optB88-vdW run on FeCu4 (space group R-3m) finished: net magnetic moment μ = 0.51 μB/atom [experimental value: Fe0.2Cu0.8 (alloy, fcc, Fm-3m): saturation moment per atom = 0.61 μB (nanostructure, per Fe atom, extrapolated to 0 K, nanocrystalline metastable alloy, magnetization)]
r2SCAN+D3(BJ)-ATM run on In2SeS (space group P-3m1), P3m1 order with 0% unlike pairs finished: volume = 28.2 Å³ per atom
PBEsol run on CGeSn2 (space group No. 115) finished: formation enthalpy = 0.63 eV per atom
PBE run on Hf (space group Im-3m), at 2 GPa finished: unit-cell edge length a = 3.518 Å, mass per unit volume = 13.61 g/cm3, average nearest-neighbor distance = 3.047 Å, mean distance d_avg of the 8 nearest atoms from the Hf site = 3.047 Å [experimental value: Hf (bcc, Im-3m) at ambient pressure: density = 12.61 g/cm³ (2273 K); Hf (β, bcc, Im-3m) at ambient pressure: a = 3.61 Å (above 1995 C)]
PBEsol run on In2GaAl2P5 (space group Cm) finished: mass per unit volume = 3.799 g/cm3, average nearest-neighbor distance = 2.397 Å, unit-cell edge length a = 13.18 Å, b = 3.973 Å, lattice parameter c = 9.747 Å, β (conventional cell) = 119.5 degrees
MACE-MPA-0 (machine-learned potential) run on O9Pb3Ti2Zr (space group No. 99) finished: bulk modulus B = 63 GPa
CHGNet 0.3.0+D3(BJ) (machine-learned potential) run on 1T-HfSe2 (space group P-3m1), -1.5% biaxial strain in the (0001) plane finished: min. optical phonon freq. at Γ (imag. as negative) = 87.36 cm⁻¹
HSE06@PBE run on BrClPt (space group No. 9) finished: calculated band gap Eg = 2.05 eV
PBE run on CoFe2Mn (space group No. 44) (remark: doubtful) finished: calculated band gap Eg = 0.00 eV
HSE06@PBE run on FO2Ta (space group No. 131), +3% biaxial strain in the (001) plane, other dimensions held finished: calculated minimum vertical band gap = 4.152 eV [experimental value: unstrained FO2Ta (Pm-3m): optical gap = 4.1 eV (powder, diffuse reflectance)]
r²SCAN run on AgCuSn2 (space group P4mm) (remark: doubtful: it includes the strain energy of another functional's geometry) finished: formation enthalpy = 0.18 eV per atom
LAK run on Al2BaO6Sn (space group No. 123) finished: electronic density of states near the Fermi level (within about 0.2 eV) = 0.069 states/eV per atom
LDA run on GeHfO4 (space group No. 65), -1% biaxial strain in the (001) plane finished: hole effective mass (harmonic mean over directions) = 1.574 mₑ, strain-induced change in total energy = 3.210 meV atom⁻¹, average in-plane stress (tensile positive) = -4.479 GPa
PBEsol run on Co6Ge3Si3Ti (space group No. 183) finished: net magnetic moment μ = 0.02 μB/atom
SevenNet-0 (machine-learned potential) run on Li3In (space group Fm-3m), -1.5% uniaxial strain along [110] finished: volume = 18.5 Å³ per atom
PBE run on AlGaN2 (space group No. 156), +2.25% biaxial strain in the (0001) plane finished: out-of-plane strain normal to (0001) = -1.056 %
PET-OMat-S+D3(BJ) (machine-learned potential) run on Rb2PbSnCl6 (space group P4/mmm) finished: min. optical phonon freq. at Γ (imag. as negative) = -34.23 cm⁻¹
r2SCAN+rVV10 run on Ru2NiAl3 (space group Pmmm), +1.5% uniaxial strain along [100] finished: electronic density of states near the Fermi level (within about 0.4 eV) = 0.318 states/eV per atom, strain-induced change in total energy = 2.480 meV atom⁻¹, uniaxial stress σ (positive in tension) = 4.096 GPa
WC run on NiSc (space group No. 221) (remark: doubtful: the k-mesh, or the interpolation on it, may be too coarse) finished: electronic density of states near the Fermi level (within about 0.2 eV) = 0.657 states/eV per atom
PBEsol run on BaSrSi4 (space group I-4m2), -1.5% biaxial strain in the (001) plane finished: unit-cell edge length a = 4.430 Å, lattice parameter c = 14.00 Å, mass per unit volume = 4.079 g/cm3, average nearest-neighbor distance = 2.632 Å, min. Si–1NN distance = 2.309 Å, maximum first-shell bond length around silicon = 2.499 Å
rev-vdW-DF2 run on FIn2Sb (space group No. 187), at 1 GPa finished: unit-cell edge length a = 3.277 Å, lattice parameter c = 20.50 Å, mass per unit volume = 6.450 g/cm3, average nearest-neighbor distance = 2.837 Å, min. In–1NN distance = 2.407 Å, maximum first-shell bond length around indium = 3.278 Å
HSEsol run on BaCaTi2O6 (space group Fm-3m), +2% biaxial strain in the (110) plane finished: calculated minimum vertical band gap = 3.104 eV
PBEsol run on O4SiZr (space group No. 3) finished: mass per unit volume = 3.023 g/cm3, average nearest-neighbor distance = 1.718 Å, unit-cell edge length a = 5.611 Å, b = 5.785 Å, lattice parameter c = 9.430 Å, β (conventional cell) = 99.35 degrees [experimental value: O4SiZr (phase not stated): density = 4.69 g/cm³]
PBE+D3(BJ) run on Sb2Se3 (space group No. 62), -2% biaxial strain in the (100) plane finished: maximum first-shell bond length around antimony = 3.044 Å, out-of-plane strain normal to (100) = 2.211 %
PET-MAD-S 1.6 (machine-learned potential) run on InGaTe2 (space group P4/mmm) finished: formation enthalpy = -0.31 eV per atom
LDA run on InNaS2 (space group No. 166), +2.4% biaxial strain in the (0001) plane, other dimensions held finished: strain-induced change in total energy = 10.82 meV atom⁻¹, average in-plane stress (tensile positive) = 3.393 GPa
PBEsol run on zinc-blende NSc (space group No. 216) finished: Voigt–Reuss–Hill shear modulus = 44.30 GPa, VRH Young's modulus = 120.9 GPa, elastic constant C11 = 178.7 GPa, elastic constant C12 = 134.5 GPa, elastic constant C44 = 70.34 GPa
PBE run on AgCd3CoPt3 (space group No. 99) finished: volume = 17.1 Å³ per atom
PET-OMat-S (machine-learned potential) run on Ti4Pd7Ge6 (space group Im-3m) finished: volume = 16.0 Å³ per atom
WC run on Te2W, two-dimensional crystal, +3% biaxial strain in its plane finished: strain-induced change in total energy = 21.70 meV atom⁻¹, mean normal membrane stress (tension positive) = 2.976 N/m
PBEsol run on O4SiSn (space group No. 82), +1% biaxial strain in the (110) plane finished: strain-induced change in total energy = 0.198 meV atom⁻¹, average in-plane stress (tensile positive) = 0.386 GPa
SevenNet-l3i5 (machine-learned potential) run on CdPbTe2 (space group No. 160) finished: elastic constant C11 = 34.70 GPa, elastic constant C12 = 22.18 GPa, elastic constant C13 = 21.14 GPa, elastic constant C33 = 43.96 GPa, elastic constant C44 = 0.20 GPa